Formula & Symmetry & System & Functional & Unit-cell parameter a [Å] & c-axis lattice parameter [Å] & Crystal density [g/cm3] & ⟨dNN⟩ [Å] & Minimum first-shell distance around Sb [Å] & Distance from Sb to its farthest first-shell neighbor [Å] \\
\hline
Sb3Ga3N5As & P3m1, no. 156 & (0001) in-plane biaxial strain of +0.5% & r2SCAN+D3(BJ) & 3.260 & 22.87 & 5.675 & 2.050 & 2.140 & 2.248 \\